{"formula": "a-Si3N4 [4.3 NH2 + 4.3 NH per nm²] in comparison with a-SiO2 [4.1 OH per nm²]", "case": "initial uptake of MoCl5 after the inhibitor bis(dimethylamino)dimethylsilane (100 Pa; a layer with a one-molecule gap in each cell wherever it stays), precursor partial pressure 10 Pa", "xc": "transition-state theory on HSE06-D3(BJ)//r2SCAN+rVV10 (no better than guessing on published processes)", "remark": "r2SCAN+rVV10 missed its lab check on sticking probabilities; first steps on ideal surfaces, not a film's selectivity; one patch of a glass that a learned potential made; the slab has a lower form; this approach missed its lab check on selectivity", "log10 of the uptake selectivity for Si3N4 over SiO2 (ratio of rates) at 250 °C": 5.3}